PBEsol predicts that the (112̄0) facet of rhombohedral Pb₂SSe (space group R3̄m, rhombohedral) (4.2-Å-thick slab) has a mean nearest-neighbour (NN) spacing of 2.724 angstrom, a vertical distance between the film's topmost and bottommost nuclei of 2.001 angstrom and a shortest nearest-neighbor distance of 2.692 angstrom.
PBE gives a thin (112̄0)-oriented layer of GaInN₂ (roughly 8 angstroms thick, using the ordered phase's crystallographic axes) a calculated band gap of 0.80 eV.